Computed values

We ran r2SCAN meta-GGA on Ru substituting for Al at the Σ3 (111)[1-10] symmetric tilt grain boundary in NiAl with the CsCl structure (substituting on the most compressed Al site, one solute atom per 0.57 nm²) (remark: not checked against measurements) and found that its solute binding energy relative to a substitutional site in bulk NiAl, negative if bound is 0.00 eV.